Crystal & Symmetry & System & Method & Result \\
\hline
ZrRuAl & Cmcm & - & r2SCAN & unit-cell parameter a 4.103 Å; lattice parameter b 9.331 Å; unit-cell parameter c 5.372 Å \\
Ga$_{2}$Se$_{5}$ & No. 87 & - & r2SCAN & unit-cell parameter a 7.415 Å; unit-cell parameter c 6.453 Å \\
Cr$_{2}$La$_{2}$C$_{3}$ & No. 12 & - & r2SCAN & unit-cell parameter a 10.34 Å; lattice parameter b 3.587 Å; unit-cell parameter c 5.914 Å \\
CuY$_{3}$SiS$_{7}$ & No. 173 & Te dopant on a S site (site 1 of 3), 1 in every 28 substituted & r2SCAN & unit-cell parameter a 9.917 Å; unit-cell parameter c 5.781 Å; mean shortest interatomic distance from the doping site 2.409 Å; relative variation of the volume per atom 1.969 % \\
Ti$_{5}$C$_{2}$N$_{3}$ & No. 71 & - & PBEsol & unit-cell parameter a 2.998 Å; lattice parameter b 4.238 Å; unit-cell parameter c 14.99 Å; crystallographic density D$_{x}$ 5.323 g/cm^3; mean NN distance 2.107 Å; average distance d$_{avg}$ from C to the 6 nearest atoms 2.116 Å \\
PtCaSb & No. 62 & Bi dopant on a Sb site, 1 in every 8 substituted & r2SCAN & unit-cell parameter a 7.407 Å; lattice parameter b 4.604 Å; unit-cell parameter c 7.932 Å; mean distance between the dopant and its 4 nearest neighbours 2.819 Å; relative variation of the volume per atom 0.907 % \\
FeIr2Ni & I-4m2 & - & PBEsol & unit-cell parameter a 3.639 Å; unit-cell parameter c 7.511 Å; crystallographic density D$_{x}$ 16.66 g/cm^3; mean NN distance 2.573 Å; smallest interatomic separation 2.573 Å \\
Mo$_{2}$VTiN$_{4}$ & No. 187 & - & r2SCAN & unit-cell parameter a 2.815 Å; unit-cell parameter c 11.08 Å \\